DFT results

We ran r2SCAN on a freestanding 3-nm-thick (010)-oriented thin film of nickel monosilicide [Pnma, orthorhombic] (18 atomic layers thick, top surface covered by an ordered nitrogen overlayer at 3.5 atoms nm⁻²) (remark: not checked against measurements) and found that its adsorption energy per N atom (against ½ N2, negative if bound, without zero-point energy) is -1.14 eV. When a freestanding 1.28-nm-thick (0001)-oriented thin film of tungsten carbide [P-6m2, hexagonal] (9 atomic planes, W termination on each side, ordered N adsorption on the top surface at 6.8 atoms nm⁻²) is calculated with RPBE on rescaled r2SCAN geometries (remark: not checked against measurements), the adsorption energy per N atom (against ½ N2, negative if bound, without zero-point energy) is -1.43 eV.